Computed values

crystal & case & functional & remark & result \\
\hline
rutile-structured TiO$_{2}$ with Ti-site co-substitution of 1 B and 1 Ta per 16-f.u. supercell & lowest-energy configuration found, zero stress, space group P1 & DD-PBE0 on r2SCAN+rVV10 geometries & not checked against measurements; the rutile cell can't hold a distortion that may lower it & calculated energy band gap 3.25 eV \\
AbbA CbA stacking of HfSSe (Se-Hf-S, bottom to top) on GaSe & site letters run upward, cations lowercase and anions uppercase, layers constrained to equal in-plane lattice constants & r2SCAN+rVV10 & not checked against measurements & calculated energy band gap 0.99 eV \\
wz-Al$_{0.67}$Sc$_{0.33}$N:Zn,Si with 8.33% Zn and 8.33% Si as percentages of all cation sites & relaxed lattice parameters and positions (zero stress), one Al$_{24}$Sc$_{16}$Si$_{4}$Zn$_{4}$N$_{48}$ SQS, no configurational averaging & HSE06 on r2SCAN+rVV10 geometries & this method missed its lab check & calculated energy band gap (counting any defect levels) 3.72 eV \\
w-ZnO with 4.17% Ge and 4.17% compensating vacancies on the cation sublattice & unstressed, one Zn$_{44}$Ge$_{2}$O$_{48}$ SQS, uniform polarity inversion across the flat-layer hexagonal state & HSE06 on r2SCAN+rVV10 geometries & - & calculated energy band gap (at the transition state) 2.57 eV \\
wz-AlN:Ca,Hf with 8.33% Ca and 8.33% Hf as percentages of all cation sites & (0001)-oriented film at -1% biaxial strain, single Al$_{40}$Ca$_{4}$Hf$_{4}$N$_{48}$ special quasirandom structure, lowest unconstrained polarization-switching path found for 48 formula units & HSE06 on r2SCAN+rVV10 geometries & - & calculated energy band gap (at the transition state) 4.01 eV \\
GaN, layered hexagonal, buckling suppressed by constraint, cation-site dopants Mg (8.33%) and Ti (8.33%) & on a wurtzite-phase (0001) template at -2% epitaxial strain, single quasirandom Ga$_{40}$Mg$_{4}$Ti$_{4}$N$_{48}$ supercell & DFT (r2SCAN) & the same calculation in HSE06 missed its lab check & calculated energy band gap (counting any defect levels) 2.27 eV \\
ZrO$_{2}$ (polar orthorhombic Pca2₁) doped with La on 6.25% of the cation sublattice and charge-balanced by vacancies on 1.56% of O sites & (001) film with ε$_{xx}$ = ε$_{yy}$ = +1% in the film plane, one Zr$_{30}$La$_{2}$O$_{63}$ SQS supercell, homogeneous reversal via space group Pbcm, O atoms traversing the cation planes & HSE06 on r2SCAN+rVV10 geometries & - & calculated energy band gap (at the transition state) 4.75 eV \\
rock-salt MgO with 1 Nb and 3 Li on Mg sites in a 16-formula-unit supercell & lowest-energy ordering among those sampled, stress-free cell, SG Fmm2 & DFT (LDA) & not checked against measurements & calculated energy band gap 3.11 eV \\
Ba- and O-deficient BaZrO$_{3}$ perovskite (1 V_Ba and 1 V_O in 8 formula units) & lowest-energy supercell configuration found, free of stress, orthorhombic Amm2 & DD-PBE0 on r2SCAN+rVV10 geometries & not checked against measurements & calculated energy band gap 4.39 eV \\
layered hexagonal (held flat) Al0.75Sc0.25N with Ti on 8.33% of the cation sites and C on 8.33% of the anion sites & stress-free, one quasi-random Al32Sc12Ti4C4N44 cell & HSE06 on r2SCAN+rVV10 geometries & this method missed its lab check & calculated energy band gap (counting any defect levels) 2.07 eV \\
ZnO in the layered hexagonal phase constrained to stay flat, with S replacing 4.17% of the anions & fully relaxed Zn$_{48}$O$_{46}$S$_{2}$ supercell & DFT (LDA) & the same calculation in HSE06 missed its lab check & calculated energy band gap (counting any defect levels) 0.83 eV \\
monoclinic (P21/c) ZrO2 with Y on 3.12% of the cation sites and H on 1.56% of the anion sites & stress-free, one quasi-random Zr31YO63H cell & hybrid DFT (HSE06) & not checked against measurements & calculated energy band gap (counting any defect levels) 5.35 eV \\
wz-GaN:Sr,Hf with 8.33% Sr and 8.33% Hf as percentages of all cation sites & relaxed lattice parameters and positions (zero stress), one Ga$_{40}$Sr$_{4}$Hf$_{4}$N$_{48}$ SQS, no configurational averaging & HSE06 on r2SCAN+rVV10 geometries & this method missed its lab check & calculated energy band gap (counting any defect levels) 2.64 eV \\
Sn-doped polar orthorhombic Hf$_{0.5}$Zr$_{0.5}$O$_{2}$ (Pca2₁) with Sn on 6.25% of cation sites & (001) epitaxial film, biaxial strain of +2%, alloy modelled by one Hf$_{15}$Zr$_{15}$Sn$_{2}$O$_{64}$ SQS, spatially uniform switching where the spacer layers turn polar and the polar layers turn into spacers & HSE06 on r2SCAN+rVV10 geometries & - & calculated energy band gap (at the transition state) 5.60 eV \\
non-polar orthorhombic (Pbcn) HfO2 with Sn on 6.25% of the cation sites & clamped to the polar phase's (001) plane at -2% biaxial strain, in its own lowest orientation, one quasi-random Hf30Sn2O64 cell & HSE06 on r2SCAN+rVV10 geometries & not checked against measurements & calculated energy band gap (counting any defect levels) 6.19 eV \\
Hf$_{0.5}$Zr$_{0.5}$O$_{2}$ (polar orthorhombic Pca2₁) doped with Ho on 12.5% of the cation sublattice and charge-balanced by vacancies on 3.12% of O sites & relaxed lattice parameters and positions (zero stress), one Hf$_{14}$Zr$_{14}$Ho$_{4}$O$_{62}$ SQS, no configurational averaging & HSE06 on r2SCAN+rVV10 geometries & not checked against measurements; 4f levels left out & calculated energy band gap (counting any defect levels) 5.31 eV \\
(111) rs-MgO/rs-ZnO SL & 2 cation layers alternating with 2, no applied stress, R-3m space group & HSE06 on r2SCAN+rVV10 geometries & not checked against measurements & calculated energy band gap 4.17 eV \\
GaN, layered hexagonal, buckling suppressed by constraint, cation-site dopants Zn (37.5%) and Mo (12.5%) & relaxed lattice parameters and positions (zero stress), one Ga$_{24}$Zn$_{18}$Mo$_{6}$N$_{48}$ SQS, no configurational averaging & DFT (PBEsol) & the same calculation in HSE06 missed its lab check; an electronic state is unsure; a structure has almost no gap, so the k-mesh may be too coarse & calculated energy band gap (counting any defect levels) 0.00 eV \\
pair of identically oriented GaSe monolayers stacked as AbbA BccB & at 4 GPa vertical pressure, sites listed from the bottom up, capitals for anions & DFT (LDA) & not checked against measurements & calculated energy band gap 1.33 eV \\
Al$_{0.75}$Sc$_{0.25}$N:Si with compensating cation vacancies, layered hexagonal with the layers fixed flat, cation-site fractions 6.25% Si and 2.08% vacant & on a wurtzite-phase (0001) template at -2% epitaxial strain, single quasirandom Al$_{32}$Sc$_{12}$Si$_{3}$N$_{48}$ supercell & HSE06 on r2SCAN+rVV10 geometries & this method missed its lab check & calculated energy band gap (counting any defect levels) 3.16 eV \\
Hf$_{0.5}$Zr$_{0.5}$O$_{2}$ (polar orthorhombic Pca2₁) doped with Mg on 3.12% of the cation sublattice and charge-balanced by vacancies on 1.56% of O sites & (001) film with ε$_{xx}$ = ε$_{yy}$ = +1% in the film plane, one Zr$_{16}$Hf$_{15}$MgO$_{63}$ SQS supercell, homogeneous reversal via space group Pbcm, O atoms traversing the cation planes & HSE06 on r2SCAN+rVV10 geometries & - & calculated energy band gap (at the transition state) 4.94 eV \\
tetragonal (P42/nmc) Hf0.5Zr0.5O2 with Y on 6.25% of the cation sites and P on 6.25% of the cation sites & stress-free, one quasi-random Hf14Zr14Y2P2O64 cell & HSE06 on r2SCAN+rVV10 geometries & not checked against measurements; the tetragonal cell is distorted, and is tetragonal only on average & calculated energy band gap (counting any defect levels) 5.79 eV \\
(La, Na) co-doped BaZrO$_{3}$ perovskite (1 La and 1 Na on Ba sites per 8 f.u.) & stress-free P-4m2 cell, most stable atomic arrangement found & DD-PBE0 on r2SCAN+rVV10 geometries & not checked against measurements & calculated energy band gap 5.29 eV \\
AlN, layered hexagonal, buckling suppressed by constraint, cation-site dopants Ca (16.7%) and Si (16.7%) & on a wurtzite-phase (0001) template at -2% epitaxial strain, single quasirandom Al$_{32}$Ca$_{8}$Si$_{8}$N$_{48}$ supercell & HSE06 on r2SCAN+rVV10 geometries & this method missed its lab check & calculated energy band gap (counting any defect levels) 2.15 eV \\